DFT results

compound  method  remark  result
Mo(CH3NCH2)(N(CH3)2)* on Mo(110)  rev-vdW-DF2  -  Bader charge on the adsorbate (net) -0.91 e; work function change upon adsorption at one adsorbate per 1.12 nm² -1.11 eV; highest harmonic wavenumber of the adsorbate 2999 cm⁻¹
P2/Ru(10-15)  rev-vdW-DF2  some starts fell apart, so it may be short-lived  Bader charge on the adsorbate (net) -0.29 e; work function change upon adsorption at one adsorbate per 1.35 nm² 0.05 eV; highest harmonic wavenumber of the adsorbate 332 cm⁻¹